DFT results

In2AlAsSb2 (P3m1), (11-20) surface, 4.4 Å film by DFT (PBE) => computed VBM–CBM gap 1.47 eV
cubic ordered SnTe0.25S0.75 (No. 221) by PET-OMat-S (machine-learned potential) => arithmetic mean of the Voigt and Reuss shear moduli 22.28 GPa, modulus of elasticity (Hill average) 58.58 GPa, maximum phonon frequency at Γ (simulation cell) 120.9 cm^-1, ν_VRH 0.315, longitudinal sound velocity v_l (polycrystalline) 3.933 km/s, polycrystalline transverse sound velocity 2.044 km/s
(0 1 0) orthorhombic MoGeSi surface (No. 65), 12.1 Å slab by DFT (PBEsol) => work function Φ 4.39 eV
(0 1 0) orthorhombic Mo2WTaSi8 surface (No. 35), 7.9 Å slab by DFT (PBE) => density of electronic states g(E) within roughly 0.2 eV on either side of the Fermi level 0.448 states/eV per atom
Mg3Sb2P4 (P-43m) by DFT (PBE) => ΔE_f -0.13 eV per atom
Th4AsP3 (Im-3m), Ge substituting for As, 1 in 4 by DFT (PBEsol) => substitution energy 1.36 eV
tetragonal Ru2NbTi (No. 123) by DFT (PBE) => cell length a 3.091 angstrom, unit-cell edge length c 6.379 angstrom, ρ_calc 9.344 g/cm3, average nearest-neighbor distance ⟨d_NN⟩ 2.681 angstrom, shortest interatomic distance 2.656 angstrom
monoclinic Nb4Ta2C3 (No. 8) by r2SCAN meta-GGA => density of electronic states g(E) within roughly 0.4 eV on either side of the Fermi level 0.343 states/eV per atom
trigonal ordered PtS0.5Te0.5Se (No. 156) by DFT-LDA (remark: doubtful: it includes the strain energy of another functional's geometry) => ΔE_f -0.39 eV per atom
(1 1 0) zinc blende magnesium telluride surface, 20.7 Å slab by DFT-LDA (remark: doubtful: it includes the strain energy of another functional's geometry) => surface energy per unit area 0.42 J/m2
rhombohedral scandium orthoaluminate (ScAlO3) (No. 161), (11-20) face, 7.6 Å slab by DFT (PBE) => E_vac − E_VBM 6.60 eV
monoclinic MoW2S3Se3 (No. 8), isolated sheet, 2L by PBE+D3(BJ) => average nearest-neighbor distance ⟨d_NN⟩ 2.448 angstrom, height difference Δz between the highest and lowest atoms 9.708 angstrom, average interlayer distance d 6.282 angstrom
cubic palladium ditelluride (PdTe2) (No. 205), neutral palladium vacancy (VPd), Te-rich limit, 24-atom supercell by rev-vdW-DF2 (remark: doubtful) => defect formation enthalpy ΔH_f 0.18 eV
trigonal elemental sulfur (S) (No. 154), substitutional phosphorus dopant (PS), substituted fraction x = 1/27 by HSE06 hybrid DFT (remark: doubtful) => computed largest eigenvalue gap in the neighborhood of the Fermi level 2.025 eV [expt.: undoped S (orthorhombic, Fddd): band gap 2.6 eV]
orthorhombic Ca3NP (No. 62) by rev-vdW-DF2 (remark: doubtful: it includes the strain energy of another functional's geometry) => ΔE_f -1.20 eV per atom
zinc-blende SiGe (F-43m), (110) surface, 15.7 Å film, hydrogen-capped by DFT-LDA => electron affinity (EA) 3.39 eV